Computed values

β-Nb₂C(101̄0) slab in P3̄1m, film 20.2 angstroms in thickness; rev-vdW-DF2; work function 3.93 eV